Simulation summary

intermetallic Au$_5$Sn in R32, Ga$_\text{Au}$ (next to 9 Au and 3 Sn), 1 in 20 by DFT (PBEsol) (remark: doubtful) → substitution energy E$_{sub}$ -0.1 eV
D019 MoCo$_3$, W$_\text{Mo}$, 1 in 6 by DFT (r2SCAN) → substitution energy E$_{sub}$ -0.1 eV
indium gallium selenide InGa$_3$Se$_4$, 2D slab by HISS (remark: doubtful) → electron affinity χ 3.7 eV
(100)-oriented MgLa$_2$SiO$_6$ surface in I4/m, 5.4 Å film by optPBE-vdW (remark: doubtful: it includes the strain energy of another functional's geometry) → surface energy σ 1.2 J m⁻²
Zr$_3$GeO$_8$ in I-42m, Co$_\text{Ge}$, 1 in 4 by AM05 (remark: doubtful: it includes the strain energy of another functional's geometry) → substitution energy E$_{sub}$ 3.9 eV
Pt2Sn3 in P63/mmc, Cu substituting for Pt, 25% Cu by HSEsol → DOS near E$_F$ (about ±0.4 eV) 0.265 states/eV per atom
α-sodium hexafluoroaluminate, Si$_\text{Al}$, 1 in 4 by SOGGA → calculated largest E$_g$ near the Fermi energy 6.444 eV, calculated energy gap between occupied and unoccupied states 0.000 eV
(100)-oriented intermetallic Cu$_5$GaAl$_2$ surface in I4/mmm, 10.5 Å film by N12 (remark: doubtful: it includes the strain energy of another functional's geometry) → surface energy σ 1.3 J m⁻²
InGa2P3 in Pmn21, neutral In-on-Ga antisite (site 2 of 2), 24-atom cell by RS-DDH → calculated largest E$_g$ near the Fermi energy 1.856 eV, calculated energy gap between occupied and unoccupied states 1.856 eV
intermetallic ScTi$_2$Co$_3$ in P4/mmm by vdW-DF2 → DOS near E$_F$ (about ±0.2 eV) 0.881 states/eV per atom, spin polarization near E$_F$ 22.41 %, maximum local spin moment 0.778 Bohr magnetons
lanthanum aluminum germanide LaAl$_3$Ge$_2$ in P6$_3$/mmc, H$_\text{i}$ (q = 0), 48-atom cell by DFT (r2SCAN) → largest displacement of a host atom 0.070 Å
copper indium tungsten oxide CuInW$_2$O$_8$ in P2, W$_\text{i}$ (q = 0), 24-atom cell by hybrid DFT (HSE06) → largest displacement of a host atom 1.901 Å
calcium titanium nitride CaTiN$_2$ in Pmmn, Se$_\text{N}$ (6-fold site), 1 in 16 by BLYP (remark: doubtful: it includes the strain energy of another functional's geometry) → substitution energy E$_{sub}$ 0.9 eV
iron nickel gallium nitride Fe$_6$NiGaN$_2$ in Fm-3m, Ni$_\text{Ga}$ (q = 0), 40-atom cell, from the pure elements by r2SCAN+rVV10 → E$_f$ 0.1 eV
yttrium ruthenium gallium boride YRu$_2$Ga$_2$B in P4/mmm, Pt$_\text{Ru}$, 1 in 8 by DFT (r2SCAN) → length of lattice vector a 4.148 Å, c-axis lattice parameter 5.468 Å, mean distance between the dopant and its 2 nearest neighbours 2.114 Å, volumetric strain based on volume per atom 0.573 %
MoCu in P4/mmm, (110) surface, 5.4 Å film by DFT (r2SCAN) → work function Φ 4.2 eV
intermetallic NiCu in I4$_1$/amd by r2SCAN+SOC → calculated band-gap energy 0.0 eV
palladium gold tin antimonide PdAuSn$_6$Sb$_2$ in C2, (100) facet, 17.4 Å film by hybrid DFT (HSE06) → DOS near E$_F$ (about ±0.2 eV) 0.333 states/eV per atom
lithium strontium selenide Li$_2$SrSe$_2$ in P-3m1, (11-20) facet, 8.6 Å film by DFT (LDA) → electron affinity χ 2.5 eV
(0001)-oriented intermetallic CoNi$_2$ surface in P-3m1, 12.0 Å film by DFT (r2SCAN) → DOS near E$_F$ (about ±0.2 eV) 0.961 states/eV per atom, spin polarization near E$_F$ -69.99 %, maximum local spin moment 1.933 Bohr magnetons
(110)-oriented intermetallic LaYInGa surface in F-43m, 10.5 Å film by optB86b-vdW (remark: doubtful: it includes the strain energy of another functional's geometry) → surface energy σ 1.1 J m⁻²
intermetallic CrRu$_2$ in Pnma by DFT (PBEsol) → DOS near E$_F$ (about ±0.4 eV) 0.861 states/eV per atom
aluminum tungsten oxide Al$_2$WO$_6$ in P4$_2$/mnm, Ta$_\text{W}$, 1 in 4 by hybrid DFT (HSE06) (remark: doubtful: it includes the strain energy of another functional's geometry) → substitution energy E$_{sub}$ -0.3 eV
intermetallic Mn$_{14}$FeCo in P4/mmm, V$_\text{Mn}$ (q = 0) (site 4 of 5), 32-atom cell by optPBE-vdW (remark: doubtful) → DOS near E$_F$ (about ±0.4 eV) 1.594 states/eV per atom, spin polarization near E$_F$ 16.80 %, total magnetic moment per cell 53.93 Bohr magnetons, maximum local spin moment 2.842 Bohr magnetons
Y3RhGa3Sn2, (10-10) film, about 12 Å thick (on the ordered crystal's own axes), with Si for the outermost Sn by HSE12s → DOS near E$_F$ (about ±0.2 eV) 0.286 states/eV per atom
intermetallic Ag$_3$In in I4/mmm, Ga$_\text{In}$, 12.5% Ga by DFT (PBEsol) (remark: doubtful: the k-mesh, or the interpolation on it, may be too coarse) → DOS near E$_F$ (about ±0.4 eV) 0.289 states/eV per atom
scandium indium aluminum nitride Sc$_4$InAlN$_6$ in P2/m, Pb$_\text{Al}$, 1 in 4 by PET-OMat-S (machine-learned potential) → substitution energy E$_{sub}$ 5.0 eV
(100)-oriented intermetallic U$_2$Pd$_2$In surface in P4/mbm, 7.5 Å film by DFT (PBEsol) → surface energy σ 1.5 J m⁻²
dimagnesium carbide in Fm-3m, Se$_\text{C}$, 1 in 16 by hybrid DFT (HSE06) (remark: doubtful: the moment doesn't fit the electron count, so bands are partly filled on this k-mesh) → calculated largest E$_g$ near the Fermi energy 0.832 eV, calculated energy gap between occupied and unoccupied states 0.000 eV, total magnetic moment per cell 1 Bohr magnetons, maximum local spin moment 0.009 Bohr magnetons
SrRh2As2 in I4/mmm, (100) surface, 4.0 Å film by MGGAC → work function Φ 4.7 eV
intermetallic Zr$_3$Au$_2$In in P4/mmm, V$_\text{In}$ (q = 0), 24-atom cell, from the pure elements by WC (remark: doubtful: it includes the strain energy of another functional's geometry) → E$_f$ 3.1 eV
sillimanite (Al$_2$SiO$_5$), Cr$_\text{Al}$ (6-fold site), 1 in 8 by DFT (PBEsol) → total magnetic moment per cell 3 Bohr magnetons, maximum local spin moment 2.494 Bohr magnetons